In3AlMg4 [No. 166] | PBEsol | E_f -0.1 eV atom⁻¹
NiCo3Si8 [No. 221], neutral silicon-on-cobalt antisite, 24-atom simulation cell | LDA | density of states within about 0.4 eV of the Fermi energy 0.239 states/eV per atom